DFT results

[r2SCAN+rVV10 on r2SCAN geometries] Ir (space group Fm-3m, #225), (111) cleavage through a layer of substitutional Pb on Ir sites, 3.91 Pb atoms/nm² (1 per 4 primitive surface cells), charge-neutral supercell, cleaved between atomic layers 2.22 Å apart (remark: not checked against measurements): change in unrelaxed cleavage energy per Pb atom with respect to the pristine crystal = -1.85 eV, rigid-block cohesive strength estimated at the separation of maximum traction in r2SCAN = 34.9 GPa, relative change in cohesive strength vs. the pure crystal (estimated at the r2SCAN peak-stress separation) = -22.6 %